DFT results

According to PBEsol+DMFT, an antimony atom occupying a bismuth lattice site in MnBiNbO5 (P1) (1 in 4) has a maximum long-time d-shell magnetic moment in the paramagnetic phase of 4.837 Bohr magnetons and a highest instantaneous on-site magnetic moment of the d electrons of 4.854 Bohr magnetons.
According to PBEsol+DMFT, TlNiO3 (thallium nickelate) (Pnma) has a maximum long-time d-shell magnetic moment in the paramagnetic phase of 0.658 Bohr magnetons, a highest instantaneous on-site magnetic moment of the d electrons of 1.390 Bohr magnetons and a ratio of the quasiparticle effective mass to the band mass of 2.700.
At the PBEsol+DMFT level, the Co4Ni8Cu (100) surface (C2/m) (3.9 Å film) shows a maximum long-time d-shell magnetic moment in the paramagnetic phase of 1.687 Bohr magnetons, a highest instantaneous on-site magnetic moment of the d electrons of 1.902 Bohr magnetons and a ratio of the quasiparticle effective mass to the band mass of 4.676.
According to PBEsol+DMFT, the Rh2CoAl (11-20) surface (P3m1) (4.0 Å film) has a maximum long-time d-shell magnetic moment in the paramagnetic phase of 1.298 Bohr magnetons, a highest instantaneous on-site magnetic moment of the d electrons of 1.761 Bohr magnetons and a ratio of the quasiparticle effective mass to the band mass of 2.605.
According to PBEsol+DMFT, a neutral manganese antisite on the platinum site (site 1 of 4) in Sc2MnPt9 (P4/mmm) (24-atom cell) has a maximum long-time d-shell magnetic moment in the paramagnetic phase of 3.988 Bohr magnetons and a highest instantaneous on-site magnetic moment of the d electrons of 4.084 Bohr magnetons.
At the PBEsol+DMFT level, IrPd (Fddd) shows a maximum long-time d-shell magnetic moment in the paramagnetic phase of 0.039 Bohr magnetons, a highest instantaneous on-site magnetic moment of the d electrons of 0.814 Bohr magnetons and a ratio of the quasiparticle effective mass to the band mass of 1.034.
At the PBEsol+DMFT level, the neutral hafnium vacancy in HfNb2AlC2 (P63/mmc) (48-atom cell) shows a maximum long-time d-shell magnetic moment in the paramagnetic phase of 0.064 Bohr magnetons and a highest instantaneous on-site magnetic moment of the d electrons of 1.684 Bohr magnetons.
At the PBEsol+DMFT level, the Hf4MoPd (101) surface (P4/mmm) (9.4 Å film) shows a maximum long-time d-shell magnetic moment in the paramagnetic phase of 0.274 Bohr magnetons, a highest instantaneous on-site magnetic moment of the d electrons of 1.789 Bohr magnetons and a ratio of the quasiparticle effective mass to the band mass of 1.065.
According to PBEsol+DMFT, a cobalt atom occupying a rhodium lattice site in AgRhF4 (P21/c) (1 in 4) has a maximum long-time d-shell magnetic moment in the paramagnetic phase of 2.877 Bohr magnetons and a highest instantaneous on-site magnetic moment of the d electrons of 2.899 Bohr magnetons.
According to PBEsol+DMFT, KFeCl3 (C2/m) has a maximum long-time d-shell magnetic moment in the paramagnetic phase of 3.819 Bohr magnetons and a highest instantaneous on-site magnetic moment of the d electrons of 3.844 Bohr magnetons.
At the PBEsol+DMFT level, the neutral magnesium self-interstitial in Mg3MnN3 (P-3) (42-atom cell) shows a maximum long-time d-shell magnetic moment in the paramagnetic phase of 2.635 Bohr magnetons and a highest instantaneous on-site magnetic moment of the d electrons of 2.976 Bohr magnetons.
According to PBEsol+DMFT, the (10-10) surface of CaIr2RhAl4 (R-3m) (4.9 Å film) has a maximum long-time d-shell magnetic moment in the paramagnetic phase of 0.043 Bohr magnetons, a highest instantaneous on-site magnetic moment of the d electrons of 1.096 Bohr magnetons and a ratio of the quasiparticle effective mass to the band mass of 1.010.
According to PBEsol+DMFT, a gallium atom occupying an aluminum lattice site (site 2 of 2) in TaCo4Al3 (I4/mmm) (1 in 12) has a maximum long-time d-shell magnetic moment in the paramagnetic phase of 0.346 Bohr magnetons and a highest instantaneous on-site magnetic moment of the d electrons of 1.396 Bohr magnetons.
At the PBEsol+DMFT level, a film, in (110) orientation, of CoPt2Cu (about 8 Å thick) shows a maximum long-time d-shell magnetic moment in the paramagnetic phase of 1.792 Bohr magnetons and a highest instantaneous on-site magnetic moment of the d electrons of 1.970 Bohr magnetons.
According to PBEsol+DMFT, Tl2CrF6 (P-3m1) has a maximum long-time d-shell magnetic moment in the paramagnetic phase of 2.878 Bohr magnetons and a highest instantaneous on-site magnetic moment of the d electrons of 3.015 Bohr magnetons.
At the PBEsol+DMFT level, a neutral H interstitial in Ti3Nb2 (I4/mmm) (25-atom cell) shows a maximum long-time d-shell magnetic moment in the paramagnetic phase of 0.222 Bohr magnetons and a highest instantaneous on-site magnetic moment of the d electrons of 1.772 Bohr magnetons.